formula, case, theory, remark, "substitution energy (P taken from gaseous PH3 minus 3/2 H2, Ni returned to ferromagnetic solid Ni) [eV]"
one phosphorus atom incorporated in delta-phase Ni2Si at the nickel lattice site 0.7 Å below the (100) surface terminated by nickel, "shortest axis b, longest axis c", r2SCAN+rVV10 on rescaled rev-vdW-DF2 geometries, the same calculation in rev-vdW-DF2 missed its lab check on pure metals; the clean slab may be magnetic, 0.02